Calculated properties

r2SCAN+rVV10 gives TaTlOCl₄ (C2) a d_NN(Ta–O) of 1.83 angstrom, a d_NN(Ta–Cl) of 2.38 angstrom and a d_NN(Tl–Cl) of 3.20 angstrom. r2SCAN predicts that La3In4Si (I4/mcm) has a closest In–In contact distance of 2.93 angstrom and a d_NN(La–Si) of 3.04 angstrom. r2SCAN predicts that RbBi₂SeO₃F₅ (P2₁/c) has a d_NN(Se–O) of 1.70 angstrom, a d_NN(Bi–F) of 2.15 angstrom and a d_NN(Rb–F) of 2.72 angstrom. r2SCAN gives InPd₂Te (P2₁/c) a d_NN(Pd–Te) of 2.63 angstrom and a d_NN(Pd–In) of 2.70 angstrom. r2SCAN predicts that PtNi₂P (Cmcm) has a d_NN(Ni–P) of 2.24 angstrom and a d_NN(Pt–P) of 2.38 angstrom. r2SCAN gives Ca4GaSn3 (Pmm2) a d_NN(Ga–Sn) of 2.80 angstrom, a closest Sn–Sn contact distance of 2.89 angstrom, a d_NN(Ca–Ga) of 3.16 angstrom and a d_NN(Ca–Sn) of 3.23 angstrom. r2SCAN gives CuLa₈Si₂ (C2/m) a d_NN(La–Cu) of 2.93 angstrom and a d_NN(La–Si) of 3.16 angstrom. r2SCAN gives ZnCuCa₂ (P4/mmm) a d_NN(Ca–Cu) of 3.08 angstrom and a d_NN(Ca–Zn) of 3.14 angstrom. r2SCAN gives Pd₃MgLa₂Ge₄ (P4̄m2) a d_NN(Pd–Ge) of 2.50 angstrom, a d_NN(Mg–Ge) of 2.66 angstrom and a d_NN(La–Ge) of 3.30 angstrom. r2SCAN+rVV10 gives ReSrCl₆ (R3̄) a d_NN(Re–Cl) of 2.36 angstrom and a d_NN(Sr–Cl) of 2.92 angstrom. r2SCAN predicts that Li₃FrCl₄ (Cmcm) has a d_NN(Li–Cl) of 2.37 angstrom and a d_NN(Fr–Cl) of 3.49 angstrom. r2SCAN predicts that GaCu₂Y₅ (I4/mcm) has a closest Cu–Cu contact distance of 2.72 angstrom, a d_NN(Y–Cu) of 2.92 angstrom and a d_NN(Y–Ga) of 3.21 angstrom. r2SCAN predicts that Nb₂Ta₈Zr (C2/m) has a d_NN(Ta–Nb) of 2.81 angstrom, a closest Ta–Ta contact distance of 2.82 angstrom and a d_NN(Zr–Ta) of 2.96 angstrom. r2SCAN+rVV10 predicts that BaCsP₃ (C2/m) has a closest P–P contact distance of 2.24 angstrom, a d_NN(Ba–P) of 3.14 angstrom and a d_NN(Cs–P) of 3.49 angstrom. r2SCAN predicts that TcNa₅O₆ (C2/m) has a d_NN(Tc–O) of 1.87 angstrom and a d_NN(Na–O) of 2.27 angstrom. r2SCAN gives PbAg₂SrF₈ (Pmmm) a d_NN(Pb–F) of 2.14 angstrom, a d_NN(Ag–F) of 2.40 angstrom and a d_NN(Sr–F) of 2.43 angstrom. r2SCAN gives ZnSr₅ (P4/mmm) a d_NN(Sr–Zn) of 3.42 angstrom and a closest Sr–Sr contact distance of 3.70 angstrom. r2SCAN predicts that BaNiPu2N4 (Cmcm) has a d_NN(Ni–N) of 1.93 angstrom, a d_NN(Pu–N) of 2.27 angstrom and a d_NN(Ba–N) of 2.84 angstrom. r2SCAN+rVV10 gives CdNaSbTe₃ (P2₁/m) a d_NN(Cd–Te) of 2.81 angstrom, a d_NN(Sb–Te) of 2.85 angstrom and a d_NN(Na–Te) of 3.25 angstrom. r2SCAN+U gives Ca2MnO4 (Pbam) a d_NN(Mn–O) of 1.87 angstrom and a d_NN(Ca–O) of 2.28 angstrom. r2SCAN predicts that Y2Cu2In3 (C2/m) has a d_NN(Cu–In) of 2.64 angstrom and a d_NN(Y–Cu) of 3.03 angstrom. r2SCAN predicts that ZnCo₂Sc₂ (Immm) has a closest Co–Co contact distance of 2.25 angstrom, a d_NN(Co–Zn) of 2.49 angstrom and a d_NN(Sc–Co) of 2.62 angstrom. r2SCAN gives Zn₅Cu₄Y₂ (Immm) a d_NN(Cu–Zn) of 2.48 angstrom, a closest Zn–Zn contact distance of 2.50 angstrom and a d_NN(Y–Cu) of 2.81 angstrom. r2SCAN predicts that EuBa₈B₆N₁₂ (Pm3̄m) has a d_NN(B–N) of 1.34 angstrom, a d_NN(Eu–N) of 2.62 angstrom and a d_NN(Ba–N) of 2.78 angstrom.